{"formula": "(100)-oriented In2NAs surface", "sg": "Pmn21, No. 31", "case": "3.9-Å-thick slab", "xc": "HSE06 hybrid DFT", "computed Eg [eV]": 2.37}
{"formula": "TiNiSi2", "sg": "P4/mmm, No. 123", "case": "neutral Si-on-Ni antisite, pure-element reservoirs, 32-atom supercell", "xc": "DFT-LDA", "E_f [eV]": 0.99}
{"formula": "BiSb3SeTe5", "sg": "Cm, No. 8", "case": "neutral Te-site vacancy (site 3 of 5), pure-element reservoirs, 30-atom supercell", "xc": "r2SCAN+rVV10", "E_f [eV]": 1.55}
{"formula": "Ru", "sg": "Fm-3m", "case": "(001) surface, 3.8 Å film", "xc": "GGA-PBEsol", "remark": "doubtful: it includes the strain energy of another functional's geometry", "specific surface energy [J/m2]": 3.34}
{"formula": "PdNiGe", "sg": "P4/nmm", "case": "(100) surface, 9.1 Å film", "xc": "rev-vdW-DF2", "DOS within ~0.2 eV of EF [states/eV per atom]": 0.381}
{"formula": "(001)-oriented Ni3Sn2Sb2 surface", "sg": "C2/m, No. 12", "case": "5.1-Å-thick slab", "xc": "GGA-PBEsol", "DOS within ~0.2 eV of EF [states/eV per atom]": 0.573}
{"formula": "KCu4S3", "sg": "P4/mmm", "case": "neutral Cu vacancy, 32-atom cell", "xc": "GGA-PBEsol", "remark": "doubtful", "DOS within ~0.4 eV of EF [states/eV per atom]": 0.478}
{"formula": "Ti2TaNi6Pt3", "sg": "Pmm2, No. 25", "case": "Cu substitutional on Ni (site 6 of 6), Cu doping level: 16.7%", "xc": "r2SCAN meta-GGA", "DOS within ~0.4 eV of EF [states/eV per atom]": 0.775}
{"formula": "W3GeSi5", "sg": "Fmm2", "case": "As substituting for Si (next to 3 Ge, 2 Si and 5 W), 1 in 15", "xc": "GGA-PBEsol", "cell parameter a [Å]": 4.565, "cell parameter along the b axis [Å]": 13.70, "c-axis length [Å]": 7.908, "mean dopant-site bond length (CN = 10) [Å]": 2.660, "ΔV_atom/V_atom [%]": 0.904}
{"formula": "(110)-oriented SiO2 surface", "sg": "I-4, No. 82", "case": "18.8-Å-thick slab", "xc": "GGA-PBE", "computed Eg [eV]": 3.76, "measured": "bulk SiO2 (phase not stated): band gap 9.0 eV (indirect)"}
{"formula": "(110)-oriented Li2ClF surface", "sg": "P4/mmm, No. 123", "case": "11.8-Å-thick slab", "xc": "r2SCAN meta-GGA", "E_vac − E_CBM [eV]": 0.67}
{"formula": "BiSbSeTe2", "sg": "R3m", "case": "sheet, 1 layer", "xc": "revPBE+D3(BJ)", "formation enthalpy [eV atom⁻¹]": -0.12}
{"formula": "Hg2Zn3S5", "sg": "R3m, No. 160", "xc": "r2SCAN meta-GGA", "mean atomic volume [A^3/atom]": 22.0}
{"formula": "CoNiSi2", "sg": "Pmn21", "case": "(100) surface, 7.9 Å film", "xc": "vdW-DF-C09", "vacuum work function [eV]": 4.53}
{"formula": "AlInN2", "sg": "P4/mmm", "case": "(110) surface, 4.4 Å film", "xc": "GGA-PBEsol", "IP [eV]": 3.87}
{"formula": "HgZnSTe", "sg": "R3m, No. 160", "case": "neutral Hg-on-S antisite, periodic cell with 28 atoms", "xc": "GGA-PBE", "largest atomic shift in the host crystal [Å]": 0.496}
{"formula": "(001)-oriented NiAl2 surface", "sg": "Immm, No. 71", "case": "12.0-Å-thick slab", "xc": "DFT-LDA", "remark": "doubtful: it includes the strain energy of another functional's geometry", "specific surface energy [J/m2]": 1.97}
{"formula": "(110)-oriented 3C-SiC surface", "sg": "F-43m, No. 216", "case": "20.0 Å thick hydrogen-passivated film", "xc": "LAK", "remark": "doubtful: it includes the strain energy of another functional's geometry", "surface energy referenced to the bulk and molecular H2 [J/m2]": -0.257}
{"formula": "(11-20)-oriented MgSnN2 surface", "sg": "R3m, No. 160", "case": "10.1-Å-thick slab", "xc": "HSE06 hybrid DFT", "E_vac − E_CBM [eV]": 4.32}
{"formula": "Al2NP", "sg": "P3m1, No. 156", "case": "neutral P-site vacancy, pure-element reservoirs, 36-atom supercell", "xc": "PBE+D4", "remark": "doubtful: it includes the strain energy of another functional's geometry", "E_f [eV]": 1.67}
{"formula": "β-Y2Si2O7", "sg": "C2/m", "case": "(110) surface, 16.3 Å film", "xc": "GGA-PBE", "E_vac − E_CBM [eV]": 2.05}
{"formula": "(001)-oriented BaCeO3 surface", "sg": "Pnma, No. 62", "case": "6.2-Å-thick slab", "xc": "r2SCAN meta-GGA", "computed Eg [eV]": 2.38, "measured": "bulk BaCeO3 (Pnma): optical gap 3.1 eV (powder, onset of absorption edge, air-annealed, optical transmission)"}
{"formula": "W2Mo2SSe7", "sg": "Cm, No. 8", "case": "neutral S-on-Se antisite (site 5 of 7), pure-element reservoirs, 24-atom supercell", "xc": "rev-vdW-DF2", "remark": "doubtful: it includes the strain energy of another functional's geometry", "E_f [eV]": -0.64}
{"formula": "Ge2SSe", "sg": "Pmc21, No. 26", "case": "2D form, 4L", "xc": "PBE+rVV10L", "hole effective mass (harmonic mean over directions) [m₀]": 0.579}
{"formula": "HfTaTiVSi8", "sg": "Cm, No. 8", "xc": "GGA-PBEsol", "DOS within ~0.4 eV of EF [states/eV per atom]": 0.452, "formation energy referenced to the Cm phases of Hf2TiVSi8 and Ta2TiVSi8 [meV atom⁻¹]": 0.127}
{"formula": "Mo4Se3Te5", "sg": "Pm, No. 6", "xc": "GGA-PBE", "DOS within ~0.4 eV of EF [states/eV per atom]": 0.361}
{"formula": "TiMoSSe3", "sg": "P3m1, No. 156", "xc": "GFN1-xTB (tight binding)", "remark": "doubtful: it relaxed to a cell whose proportions differ from the given one's by over 8%", "DOS within ~0.4 eV of EF [states/eV per atom]": 0.513}
{"formula": "Ge2TeSe", "sg": "Pmc21, No. 26", "case": "2D form, number of layers: 1", "xc": "DFT-LDA", "E_vac − E_CBM [eV]": 3.80}
{"formula": "MgCd3S4", "sg": "P-43m, No. 215", "case": "Se substitutional on S, 1/16 substitution", "xc": "HSE06@PBE", "computed maximum gap around the Fermi energy [eV]": 2.382, "computed energy of the lowest unoccupied state relative to the highest occupied state [eV]": 2.382}
{"formula": "SnGe", "sg": "P3m1", "case": "Sb substituting for Sn (site 2 of 3), 1 in 12", "xc": "GGA-PBEsol", "cell parameter a [Å]": 4.337, "c-axis length [Å]": 10.69, "mean dopant-site bond length (CN = 4) [Å]": 2.775, "ΔV_atom/V_atom [%]": 0.726}
{"formula": "(101)-oriented theta-Al2Cu surface", "sg": "I4/mcm, No. 140", "case": "5.6-Å-thick slab", "xc": "GGA-PBE", "remark": "doubtful: it includes the strain energy of another functional's geometry", "specific surface energy [J/m2]": 1.09}
{"formula": "zinc-blende SiGe", "case": "neutral Si-site vacancy, 32-atom supercell, Ge-rich conditions", "xc": "GGA-PBEsol", "E_f [eV]": 2.86}